Calculated properties

Formula  Symmetry  Theory  Remark  Average volume per atom [Å^3/atom]
La3Mn2N5  Immm  PET-OMat-S (machine-learned potential)  not the ground state  14.3